tetragonal BeSiSb₂ (001) surface in I4̄2d, terminated by half a layer of BeSi over 2 Sb, from the bulk band edges / HSE / VBM depth below vacuum 4.80 eV
rhombohedral Y₄Ti₃GeO₁₄ in R3̄m, Y vacancy, position 3a, x/a = 0, y/b = 0, z/c = 0 / r2SCAN with HSE06 band edges / ε(3+/+) − Ev 0.65 eV / Ec − ε(3+/+) 3.84 eV / ε(+/0) − Ev 0.80 eV / Ec − ε(+/0) 3.69 eV